With r2SCAN+rVV10, we obtain for Pt2 Se1 in P4₂/nnm, No. 134 (spin polarization neglected) a ΔEf of 0.0 eV atom⁻¹.
Calculations on Al3 V1 Zr2 in P6₃/mmc, No. 194 with r2SCAN, from the elastic constants yield a polycrystalline longitudinal sound velocity of 7.05 km s⁻¹, a shear-wave speed in the polycrystal of 4.33 km s⁻¹ and a Debye temperature (TD) derived from the elastic tensor of 544 K.
With r2SCAN, we obtain for CdGa6GeAs8 in F-43m a ΔEf of -0.3 eV atom⁻¹.
With r2SCAN+rVV10, we obtain for Cu2 Hf1 Ru1 S5 in Pmn2₁, No. 31 (remark: the magnetic order is undecided) a magnetization M of 0.0 μB per atom.
Calculations on Ba1 Mn2 N2 in Pnma, No. 62 with r2SCAN yield a ρ of 5.97 g/cm^3, an E_compound − E_competing phases of -2 meV per atom and a cohesive energy Ec of 4.29 eV atom⁻¹.
With r2SCAN+rVV10, we obtain for Mg2 Mo1 Se3 in P1̄, No. 2 a magnetization M of 0.0 μB per atom.
Calculations on Nb3 Te4 V2 in C2/m, No. 12 with PBEsol yield a ΔEf of -0.4 eV atom⁻¹.
Calculations on Mo1 S2 in P6̄2c, No. 190 with r2SCAN+D4 yield a ΔEf of -1.0 eV atom⁻¹. Experiment gives Mo1 S2 (P63/mmc) a formation enthalpy of -65.8 kcal/mol (298 K).
With r2SCAN, we obtain for Al5 Ga1 Mn3 in P4/nmm, No. 129 a ρ of 4.77 g/cm^3, a cohesive energy Ec of 3.63 eV atom⁻¹ and a density of states at the Fermi level of 0.377 per eV per atom.
With HSE06, we obtain for Al1 Li1 Te4 Zn2 in I4̄2m, No. 121 a calculated band gap Eg of 2.6 eV.
Calculations on SrAuSnF7 in P-1 with r2SCAN yield a calculated band gap Eg of 1.1 eV.
With r2SCAN+U, we obtain for Cr3 Ni1 O6 in C2/m, No. 12 a magnetization M of 1.0 μB per atom.
With r2SCAN+rVV10, we obtain for Ba1 K2 Sn1 Te4(110) in I4̄2m, No. 121 an E_surf of 0.3 J/m^2.
With r2SCAN+U, we obtain for Ba1 In1 Ni1 O4 in P2₁, No. 4 a volume of 17 Å³ per atom.
With r2SCANh, we obtain for Cs3 In5 O14 Si4 in P6̄m2, No. 187 a calculated band gap Eg of 3.0 eV.
Calculations on CdSb4Te4 in P-3m1 with r2SCAN+rVV10 yield a volume of 32 Å³ per atom.